Computed values

Task: estimate the r2SCANh result for P on the As site (P_As) in tetragonal Cs2SrCdAs2 (space group P-4m2, #115) (on 1 of 16 sublattice sites).
Answer: calculated largest gap near EF 1.429 eV and calculated occupied-unoccupied gap 1.429 eV